Calculated properties

DFT (r2SCAN) predicts that ordered Hf0.5Ti1.5Pd (P4mm, tetragonal) has a lattice constant a of 3.141 Å and a lattice constant c of 10.20 Å.